First-principles data

Task: estimate the HSE06 result for a-SiSrON (33.7 at.% Si, 3.7 at.% Sr, 45.7 at.% O and 16.9 at.% N) (remark: a learned potential made the glass).
Answer: computed gap with tail states 4.52 eV

Q: What does HSE06 give for a-SiTaON (24.1 at.% Si, 9.4 at.% Ta, 56.6 at.% O and 10 at.% N) (remark: a learned potential made the glass)?
A: The computed gap with tail states is 4.12 eV.

Q: What does r2SCAN give for amorphous silicon aluminum oxide (Si0.55Al0.45O1.775) (remark: a learned potential made the glass)?
A: The computed gap with tail states is 4.68 eV.

Task: estimate the r2SCAN result for amorphous aluminum tantalum silicon oxide (Al0.4Ta0.36Si0.24O1.98) (remark: a learned potential made the glass).
Answer: computed gap with tail states 3.71 eV

Q: What does HSE06 give for amorphous Ti-doped SiO2 (7 cation % Ti) (remark: a learned potential made the glass)?
A: The computed gap with tail states is 5.55 eV.